Calculated properties

Calculations on SrLaCu2Ge12 (I4/mmm) (+1% biaxial strain in the (100) plane, other dimensions held) with PET-OMat-S (machine-learned potential) yield an energy relative to the unstrained cell of 1.662 meV/atom and a mean in-plane stress, positive in tension of 1.226 GPa.
With PET-MAD-S 1.6 (machine-learned potential), we obtain for Pt5CuP (P4/mmm) (+2.4% uniaxial strain along [100], other dimensions held) an energy relative to the unstrained cell of 7.332 meV/atom and a uniaxial stress, positive in tension of 6.431 GPa.
With r2SCAN+rVV10, we obtain for PtSSe (P3m1) (+1.5% biaxial strain in the (0001) plane) an energy relative to the unstrained cell of 5.268 meV/atom and a mean in-plane stress, positive in tension of 2.768 GPa.
Calculations on ScV2 intermetallic (P6/mmm, No. 191) (+2% biaxial strain in the (0001) plane) with CHGNet 0.3.0 (machine-learned potential) yield an energy relative to the unstrained cell of 9.411 meV/atom and a mean in-plane stress, positive in tension of 3.287 GPa.